{"formula": "TiTaAl4 (010)", "sg": "#38", "case": "slab thickness = 5.9 Å", "xc": "DFT-PBEsol", "average DOS within approximately ±0.2 eV of the Fermi level [states/eV per atom]": 0.612}
{"formula": "Ge2WCrTe6", "sg": "R3", "case": "sheet, 1 layer", "xc": "DFT (LDA)", "average DOS within approximately ±0.2 eV of the Fermi level [states/eV per atom]": 0.841, "spin polarization near the Fermi level [%]": 0.28, "largest local magnetic moment (spin contribution) [Bohr magnetons]": 2.920}
{"formula": "tetragonal Heusler FeRh2Sb", "xc": "revPBE", "average DOS within approximately ±0.2 eV of the Fermi level [states/eV per atom]": 0.670, "average electron speed at the Fermi level [10⁵ m/s]": 3.422, "spin polarization near the Fermi level [%]": -45.98, "largest local magnetic moment (spin contribution) [Bohr magnetons]": 2.872}
{"formula": "WMoN (110)", "sg": "#109", "case": "slab thickness = 6.0 Å", "xc": "DFT (LDA)", "average DOS within approximately ±0.2 eV of the Fermi level [states/eV per atom]": 0.825}
{"formula": "FePt2Ni", "sg": "#47", "xc": "RPBE", "average DOS within approximately ±0.2 eV of the Fermi level [states/eV per atom]": 0.990, "average electron speed at the Fermi level [10⁵ m/s]": 3.261, "spin polarization near the Fermi level [%]": -45.76, "largest local magnetic moment (spin contribution) [Bohr magnetons]": 3.066}
{"formula": "Cu (copper)", "case": "thin film exposing the (111) face, ca. 10 Å thick, outermost copper exchanged for silver", "xc": "DFT-PBEsol", "average DOS within approximately ±0.2 eV of the Fermi level [states/eV per atom]": 0.290}
{"formula": "W2MoN3 (11-20)", "sg": "#187", "case": "slab thickness = 8.5 Å", "xc": "DFT (r2SCAN)", "average DOS within approximately ±0.2 eV of the Fermi level [states/eV per atom]": 0.449}
{"formula": "KNi2Se2", "sg": "I4/mmm", "xc": "DFT-PBEsol", "average DOS within approximately ±0.2 eV of the Fermi level [states/eV per atom]": 1.085}
{"formula": "W2Mo", "sg": "C2/m", "case": "(100) surface, 9.5 Å film", "xc": "DFT (r2SCAN)", "average DOS within approximately ±0.2 eV of the Fermi level [states/eV per atom]": 0.969}
{"formula": "Ga (gallium)", "sg": "#64", "xc": "r2SCAN+D3(BJ)", "average DOS within approximately ±0.2 eV of the Fermi level [states/eV per atom]": 0.183}
{"formula": "TiNbRu4Al2 (10-10)", "sg": "#166", "case": "slab thickness = 5.0 Å", "xc": "WC", "average DOS within approximately ±0.2 eV of the Fermi level [states/eV per atom]": 0.751}
{"formula": "WC-type tantalum carbide (11-20)", "case": "slab thickness = 4.5 Å", "xc": "DFT-PBE", "average DOS within approximately ±0.2 eV of the Fermi level [states/eV per atom]": 0.528}
{"formula": "Cd2SSe", "sg": "#166", "xc": "optB86b-vdW", "remark": "doubtful", "average DOS within approximately ±0.2 eV of the Fermi level [states/eV per atom]": 0.128}
{"formula": "TaN", "sg": "P-62m", "case": "(10-10) surface, 7.5 Å film", "xc": "DFT-PBE", "average DOS within approximately ±0.2 eV of the Fermi level [states/eV per atom]": 0.381}
{"formula": "Ni (nickel)", "case": "(111) facet, slab thickness = 12.0 Å", "xc": "DFT-PBEsol", "average DOS within approximately ±0.2 eV of the Fermi level [states/eV per atom]": 1.757, "spin polarization near the Fermi level [%]": -80.65, "largest local magnetic moment (spin contribution) [Bohr magnetons]": 0.648}
{"formula": "TaW2", "case": "thin film exposing the (001) face, roughly 14 Å in thickness, a {110} face of the cubic parent, outermost tungsten substituted with molybdenum", "xc": "AM05", "average DOS within approximately ±0.2 eV of the Fermi level [states/eV per atom]": 0.610}
{"formula": "AlB2-type ScB2", "sg": "P6/mmm", "xc": "DFT (r2SCAN)", "average DOS within approximately ±0.2 eV of the Fermi level [states/eV per atom]": 0.273, "average electron speed at the Fermi level [10⁵ m/s]": 6.379}
{"formula": "TiCrAlC (10-10)", "sg": "#164", "case": "slab thickness = 10.3 Å", "xc": "DFT (r2SCAN)", "remark": "doubtful", "average DOS within approximately ±0.2 eV of the Fermi level [states/eV per atom]": 0.795}
{"formula": "Rb3Bi (0001)", "sg": "#194", "case": "slab thickness = 17.4 Å", "xc": "optB86b-vdW", "average DOS within approximately ±0.2 eV of the Fermi level [states/eV per atom]": 0.146}
{"formula": "AuCuSb2", "sg": "P-3m1", "case": "(10-10) surface, 11.1 Å film", "xc": "DFT-PBE", "average DOS within approximately ±0.2 eV of the Fermi level [states/eV per atom]": 0.312}
{"formula": "TaNi3", "sg": "Pmmn", "case": "(001) surface, 9.1 Å film", "xc": "DFT-PBE", "average DOS within approximately ±0.2 eV of the Fermi level [states/eV per atom]": 0.627}
{"formula": "ZrN (zirconium nitride)", "case": "thin film exposing the (10-10) face, ca. 8 Å thick, outermost nitrogen exchanged for phosphorus", "xc": "DFT (LDA)", "average DOS within approximately ±0.2 eV of the Fermi level [states/eV per atom]": 0.456}
{"formula": "ReWS4", "sg": "#6", "case": "2D slab, N = 2 layers", "xc": "MS2", "average DOS within approximately ±0.2 eV of the Fermi level [states/eV per atom]": 0.454}
{"formula": "V5S4 (110)", "sg": "#87", "case": "slab thickness = 6.3 Å", "xc": "DFT (r2SCAN)", "average DOS within approximately ±0.2 eV of the Fermi level [states/eV per atom]": 0.958}